Simulation summary

## ZrPd9Ag2 (P4/mmm)
DFT-r2SCAN results
elastic constant (C11): 203 GPa
elastic constant (C12): 147 GPa
elastic constant (C13): 144 GPa
elastic constant (C33): 202 GPa
elastic constant (C44): 79.6 GPa
elastic constant (C66): 78.0 GPa

## C4H12Br4Se2Te (P21/c, No. 14)
r2SCAN+rVV10 results
elastic constant (C44): 6.3 GPa
elastic constant (C55): 1.7 GPa
elastic constant (C66): 8.4 GPa
elastic constant (C15): 0.1 GPa
elastic constant (C25): 1.4 GPa
elastic constant (C35): 3.1 GPa